Simulation summary

We ran r²SCAN+U on Rb2PuO2Cl4 (C2/m) and found that its site-resolved magnetic moment (Pu) is 1.63 Bohr magnetons and its site-resolved magnetic moment (O) is -0.11 Bohr magnetons. When BaPd3Zn9 (C2/m) is calculated with r²SCAN, the shortest Zn–Zn distance is 2.59 Å, the shortest Pd–Zn bond length is 2.62 Å and the shortest Ba–Zn bond length is 3.25 Å.